r2SCAN run on monoclinic Ca2Ir2Cu (space group C2/c) finished: V/N = 20.0 Å³ per atom